First-principles data

iron platinum aluminum silicide (Fe3PtAl3Si) (space group R3); DFT-r2SCAN; crystallographic density Dx: 7.56 g/cm³; E_hull (compound itself excluded from the hull): 137 meV/atom; atomisation energy per atom: 4.78 eV atom⁻¹; DOS(EF): 0.40 per eV per atom
ZnInPTe (space group R3m); r²SCAN+rVV10; crystallographic density Dx: 5.26 g/cm³; atomisation energy per atom: 3.03 eV atom⁻¹
β-MnO2 (space group P42/mnm); DFT-r2SCAN; crystallographic density Dx: 5.25 g/cm³; E_hull (compound itself excluded from the hull): -98 meV/atom; atomisation energy per atom: 4.98 eV atom⁻¹ [lab value: density = 5 g/cm³ (pyrolusite (beta, rutile type), approximate value), cohesive energy = 4.4716 eV per atom (tetragonal, 0 K)]
silver magnesium fluoride (AgMgF4) (space group Cc); DFT-r2SCAN; crystallographic density Dx: 4.58 g/cm³; atomisation energy per atom: 3.87 eV atom⁻¹
cobalt gallium tantalum sulfide (CoGaTaS5) (space group P6_3mc); r²SCAN+rVV10; crystallographic density Dx: 5.42 g/cm³; E_hull (compound itself excluded from the hull): 135 meV/atom; atomisation energy per atom: 4.72 eV atom⁻¹; DOS(EF): 0.21 per eV per atom
Ag6Sn intermetallic (space group P3), non-spin-polarized; DFT-r2SCAN; crystallographic density Dx: 10.02 g/cm³; atomisation energy per atom: 2.91 eV atom⁻¹; DOS(EF): 0.294 per eV per atom
zirconium tantalum carbide (ZrTa2C2) (space group R-3m); DFT-r2SCAN; crystallographic density Dx: 11.77 g/cm³; E_hull (compound itself excluded from the hull): 96 meV/atom; atomisation energy per atom: 8.09 eV atom⁻¹; DOS(EF): 0.30 per eV per atom
barium nickel titanium oxide (BaNiTiO4) (space group I4/mmm); r²SCAN+U; crystallographic density Dx: 5.81 g/cm³; E_hull (compound itself excluded from the hull): 177 meV/atom
monoclinic sodium nickel oxide; r²SCAN+U; crystallographic density Dx: 4.80 g/cm³ [lab value: density = 4.72 g/cm³ (monoclinic low-temperature form)]
Fe4AlGeO8 (space group R3); DFT-r2SCAN; crystallographic density Dx: 5.20 g/cm³; E_hull (compound itself excluded from the hull): 48 meV/atom; atomisation energy per atom: 5.36 eV atom⁻¹
Ca2Si3S (space group P-3m1); DFT-r2SCAN; crystallographic density Dx: 2.45 g/cm³; E_hull (compound itself excluded from the hull): 21 meV/atom; atomisation energy per atom: 4.54 eV atom⁻¹; DOS(EF): 0.01 per eV per atom
hafnium selenide (Hf2Se5) (space group P2_1/m); r²SCAN+rVV10; crystallographic density Dx: 7.30 g/cm³; E_hull (compound itself excluded from the hull): 2 meV/atom; atomisation energy per atom: 5.17 eV atom⁻¹
Mg3SnP2Se2 (space group P3m1); r²SCAN+rVV10; crystallographic density Dx: 3.32 g/cm³; E_hull (compound itself excluded from the hull): 108 meV/atom; atomisation energy per atom: 3.51 eV atom⁻¹
yttrium copper oxide (Y3CuO5) (space group P-1); DFT-r2SCAN; crystallographic density Dx: 5.08 g/cm³; E_hull (compound itself excluded from the hull): 105 meV/atom; atomisation energy per atom: 6.59 eV atom⁻¹
lead hafnium titanium oxide (Pb2HfTiO6) (space group I4mm); r²SCAN+rVV10; crystallographic density Dx: 9.27 g/cm³; E_hull (compound itself excluded from the hull): 19 meV/atom; atomisation energy per atom: 6.19 eV atom⁻¹
aluminum chromium oxide (Al3CrO6) (space group R3); r²SCAN+U; crystallographic density Dx: 4.31 g/cm³